Simulation summary

Q: What does r2SCAN with HSE06 band edges give for the S self-interstitial in Ca5SeS4 (C2/m)?
A: The unpaired-spin count for q = +1 is 1, the unpaired-spin count for q = 0 is 0.00 and the unpaired-spin count for q = -2 is 0.00.